First-principles data

| Crystal | Theory | Remark | Adsorption energy relative to the free atom (negative = bound) [eV] |
|---|---|---|---|
| lone platinum adatom on Pt(111) | PBEsol | the same calculation in r2SCAN+rVV10 missed its lab check on metal adatoms | -4.994 |
| isolated Mo adatom on Cu(111) with 25% Pd in the top layer | r2SCAN+rVV10 | this method missed its lab check on metal adatoms; the added element's arrangement is assumed | -2.592 |
| Rh monomer on W(211) | RPBE | the same calculation in r2SCAN+rVV10 missed its lab check on metal adatoms | -5.818 |
| Ni adatom on bare GaN(101̄0) | PBEsol | the same calculation in r2SCAN+rVV10 missed its lab check on metal adatoms; functionals disagree on its spin | -3.270 |
| isolated H atom on a single WSe₂ layer | HSE06+D3(BJ)//r2SCAN+rVV10 | not checked against measurements | -0.918 |
| a single Mo adatom on Ru(0001) with Mg in a quarter of its top layer | r2SCAN+rVV10 | this method missed its lab check on metal adatoms; the slab's magnetism may be an artefact; the added element's arrangement is assumed | -5.438 |
| a single Mo adatom on Ta(110) with Bi in a quarter of its top layer | r2SCAN+rVV10 | this method missed its lab check on metal adatoms; the adatom is metastable, as it's lower once it enters or rearranges the surface; the adatom is partly embedded, or the surface buckles under it; the added element's arrangement is assumed | -4.098 |
| Cu adatom on bare TiN(100) | r2SCAN+rVV10 | this method missed its lab check on metal adatoms; the program warned about an electronic state | -1.926 |
| Bi monomer on Ag(111) | PBEsol | the same calculation in r2SCAN+rVV10 missed its lab check on metal adatoms | -2.800 |
| individual Sn adatom on monolayer graphene | PBEsol | the same calculation in r2SCAN+rVV10 missed its lab check on metal adatoms | -0.456 |
| isolated Zn atom on H–Si(111) with one H bonded to every outermost Si atom | r2SCAN+rVV10 | this method missed its lab check on metal adatoms | -0.100 |
| individual Rh ad-atom on Rh(111) whose topmost layer has one in four atoms replaced by Mo | RPBE | the same calculation in r2SCAN+rVV10 missed its lab check on metal adatoms; the program warned about an electronic state; the added element's arrangement is assumed | -4.524 |
| single Mo adatom on 1 ML pseudomorphic Cu/Ir(111) | RPBE | the same calculation in r2SCAN+rVV10 missed its lab check on metal adatoms; the adatom is metastable, as it's lower once it enters or rearranges the surface; it's partly embedded in the top layer; the added element's arrangement is assumed | -2.779 |
| Ir monomer on Co(0001) | RPBE | the same calculation in r2SCAN+rVV10 missed its lab check on metal adatoms | -4.974 |
| a single Cu adatom on one layer of pseudomorphic W on Mo(110) | r2SCAN+rVV10 | this method missed its lab check on metal adatoms; the added element's arrangement is assumed | -3.977 |
| a single Cu adatom on bare θ-TaN(0001), ending in Ta | rev-vdW-DF2 | the same calculation in r2SCAN+rVV10 missed its lab check on metal adatoms | -3.752 |
| single adsorbed ruthenium atom on (0001)-oriented titanium strained 3% in biaxial tension | r2SCAN+rVV10 | this method missed its lab check on metal adatoms | -6.388 |
| Mo monomer on Hf(0001) | r2SCAN+rVV10 | this method missed its lab check on metal adatoms; functionals disagree on its spin; the slab's magnetism may be an artefact | -3.940 |
| H monomer on Ni(111) | RPBE | not checked against measurements | -2.701 |
| a single C adatom on bare TaC(100) | RPBE | not checked against measurements | -6.089 |